[r²SCAN on HSE06 geometries] monoclinic hafnium oxide, pair made of a Sr-for-Hf substitution and interstitial Li, charge 0, spin 1/2, about C1 symmetry, nucleus: O with 3 Hf at 2.03 to 2.13 Å, 2.77 Å from the atom with the most spin (remark: this charge is never the stable one; the sign means little, as η is near 1): ¹⁷O quadrupole coupling constant = -0.57 MHz